DFT results

Pd6PtTlZn2 in Cmmm, No. 65 / r2SCAN meta-GGA / formation energy -0.30 eV per atom